Task: estimate the r2SCAN result for tetragonal MnFeRhGa [P-4m2, #115].
Answer: J_s 0.48 T and spin polarization at the Fermi level -59 %

Q: What does r2SCAN give for Ti5NbPt6 [Cmmm]?
A: The J_s is 0.097 T and the spin polarization at the Fermi level is 10 %.

Q: What does r²SCAN+U give for orthorhombic Rb5NpF9 [Cmc21, #36]?
A: The J_s is 0.12 T.

Q: What does r2SCAN give for monoclinic Au3O4 [P21/c, #14]?
A: The J_s is 0.068 T and the spin polarization at the Fermi level is -1 %.